cubic ordered Cs0.25Rb0.75H [Pm-3m], neutral hydrogen vacancy (V(H)) (next to 2 Cs and 4 Rb), 32-atom cell
functional: GGA-PBEsol
average displacement of first-nearest-neighbor atoms away from the defect site: 0.111 Å
maximum displacement of a host atom from its unrelaxed position: 0.136 Å

2H-WTe2, 2D form, 2 layers
functional: rev-vdW-DF2
energy of cleavage: 0.35 J m⁻²

MgZn4SSe4 [R3m]
functional: HSE06@PBE
theoretical largest energy gap near the Fermi level: 2.449 eV
theoretical highest occupied to lowest unoccupied eigenvalue gap: 2.449 eV

Mg4Cd3O7 [C2/m]
functional: GGA-PBE
average volume per atom: 11.5 Å³/atom